Calculated properties

crystal	symmetry	functional	result
CoNiZn2	P4/mmm	r²SCAN	mean atoms-in-molecules (AIM) basin volume for Co 12.0 Å^3; mean atoms-in-molecules (AIM) basin volume for Ni 12.2 Å^3; mean atoms-in-molecules (AIM) basin volume for Zn 11.3 Å^3
Ti6PdSb2	P-62m	r²SCAN	bulk elastic modulus 130 GPa
Ga5As3S3	Pmm2	r²SCAN	hole effective mass along [100] 0.11 mₑ; hole effective mass along the c axis 0.63 mₑ
Sr2ZnAs2	Cmc21	r²SCAN+rVV10	Pugh's ratio B/G 1.69; longitudinal wave speed c_L 4.22 km/s; sound velocity v_T (shear mode) 2.43 km/s; v_m 2.69 km/s; θ_Debye 268 K; lower limit of lattice thermal conductivity 0.56 W m-1 K-1